First-principles data

Calculations on Mo at an interstitial site in ordered GeSe₀.₂₅S₀.₇₅ (No. 2) (atomically ordered alloy) with r2SCAN+rVV10 (remark: this charge state isn't settled) yield a nearest-neighbour distance dNN of Mo (neighbour: S), charge +3 of 2.41 Å.